Simulation summary

face-centred cubic iridium (111) surface carrying one sulfur adatom per surface cell, 102 Å² surface supercell; r2SCAN + Boltzmann transport (remark: this method missed its lab check); diffuse scattering fraction 1 - p (0 for specular scattering) 0.717; slope of film resistivity versus inverse thickness per surface, thick-film limit 4.20 μΩ cm nm; σ$_{d}$ (diffuse scattering, per defect) 21.6 Å²; rise in ρd above the clean-surface value, normalised to one defect per nm² 1.27 μΩ cm nm
bare Ru(0001), reaction Ru(chd)(CO)3 → C9H7O3Ru* + H* (by C-H scission; Ru(chd)(CO)3 = tricarbonyl(1,3-cyclohexadiene)ruthenium) at a full inhibitor layer of trimethoxy(propyl)silane (bound by Si(nPr)(OMe)3 → SiC6H15O3* + ½ H2; 1.9 per nm²), 1.57 nm² cell; rev-vdW-DF2//r2SCAN+rVV10 (remark: not checked against measurements; an unconfirmed saddle; the inhibitors move aside, over an unknown barrier); E$_{TS}$ relative to the separated reactants 1.11 eV; activation energy E$_{a}$ referenced to the adsorbed state 1.69 eV; E$_{TS}$(inhibited) − E$_{TS}$(uninhibited), each at its best site 3.51 eV
O-adsorbed RuAl(110) (θ = 4.0 O/nm², initially adsorbate-free surface), removal of one surface atom as AlO(g), periodic surface cell, 1.00 nm² in area; RPBE//r2SCAN+rVV10 (remark: not checked against measurements; an upper bound; r2SCAN+rVV10's magnetism here may be an artefact; this coverage is unstable against its neighbours, or a lower structure was missed); lowest-energy removal cost among the sites examined, any ligands taken off the surface 5.98 eV
an O vacancy near the interface of amorphous HfO2 on amorphous InGaZn4O7, 2.7 Å into the amorphous InGaZn4O7 from interface 1, at a site bonded to 1 Ga + 3 Zn; TASK (remark: one site in one model; includes a wider rearrangement of the stack; not converged with the cell's size; a lower structure may be missing; the same calculation in HSE06 missed its lab check); effective Hubbard correlation energy U of the defect at charge +1 -1.69 eV